Simulation summary

At the DFT (LDA) level, Bi2Na (Fd-3m) (remark: doubtful) shows a density of states within about 0.2 eV of the Fermi level of 0.612 states/eV per atom.
At the DFT-PBE level, RuTa2CN2 (Cm) shows a density of states within about 0.2 eV of the Fermi level of 0.299 states/eV per atom.